Simulation summary

At the PBEsol ΔSCF on r2SCAN+rVV10 geometries level, a surface Ir atom (bonded to 9 Ir, and to C of the adsorbate; 0.1 Å above the adsorbate-free surface's top heavy atom) beside intact adsorbed pyridine on clean Ir(111) (coverage 0.98 × 10¹⁴ cm⁻²) (remark: its lab check passed, but had no case like this) shows a core-level Ir 4f7/2 binding energy (from the Fermi level, calibrated to one measured line) of 60.44 eV and a core-level Ir 4f7/2 binding-energy shift (relative to the substrate's own line) of -0.37 eV.